DFT results

| Formula | Space group | System | Method | Remark | Surface formation energy [J/m^2] |
|---|---|---|---|---|---|
| (110)-oriented ScAg2Zn surface | P4mm, No. 99 | 11.7 Å thick film | PET-OMAD-S (machine-learned potential) | - | 1.10 |
| (100)-oriented LaAgCuGe2 surface | I-4m2, No. 119 | 6.4 Å thick film | hybrid DFT (HSE06) | doubtful: it includes the strain energy of another functional's geometry | 1.30 |
| (11-20)-oriented Hf2N2Se surface | P63/mmc, No. 194 | 7.2 Å thick film | hybrid DFT (HSE06) | - | 1.35 |
| (110)-oriented Ti3TaRu4 surface | P4/mmm, No. 123 | 8.7 Å thick film | hybrid DFT (HSE06) | doubtful: it includes the strain energy of another functional's geometry | 2.78 |
| (101)-oriented Rh5Ni4 surface | I4/mmm, No. 139 | 9.9 Å thick film | DFT (r2SCAN) | - | 2.43 |
| SrPd4Si4 | I4/m | (100) surface, 8.3 Å film | DFT (r2SCAN) | - | 1.29 |
| scheelite-type CsTcO4 | I41/a | (100) surface, 9.0 Å film | SevenNet-l3i5 (machine-learned potential) | - | 0.20 |
| (001)-oriented Ir2CoGe4 surface | C2/m, No. 12 | 11.1 Å thick film | DFT (r2SCAN) | - | 1.45 |
| (10-10)-oriented CoAl6Ge2 surface | P-62m, No. 189 | 5.7 Å thick film | PET-OMat-S (machine-learned potential) | - | 0.66 |
| (100)-oriented ZrNi2Cu surface | I4/mmm, No. 139 | 5.7 Å thick film | hybrid DFT (HSE06) | doubtful: it includes the strain energy of another functional's geometry | 2.10 |
| (100)-oriented TiRhPtAu surface | I-4m2, No. 119 | 7.9 Å thick film | DFT (PBEsol) | - | 2.31 |
| (010)-oriented Ba2CaMoO6 surface | C2/m, No. 12 | 8.8 Å thick film | hybrid DFT (HSE06) | doubtful: it includes the strain energy of another functional's geometry | 0.96 |
| (100)-oriented YRh2As2 surface | P4/nmm, No. 129 | 4.2 Å thick film | DFT (PBEsol) | - | 1.20 |
| (11-20)-oriented Y2SnN surface | R-3m, No. 166 | 7.0 Å thick film | DFT (r2SCAN) | - | 1.21 |
| (110)-oriented Zr2Co3Si4 surface | Cmce, No. 64 | 7.2 Å thick film | r²SCAN+rVV10 | doubtful: it includes the strain energy of another functional's geometry | 2.59 |
| (11-20)-oriented Ca4N2ClI surface | R-3m, No. 166 | 7.4 Å thick film | SOGGA | doubtful: it includes the strain energy of another functional's geometry | 0.79 |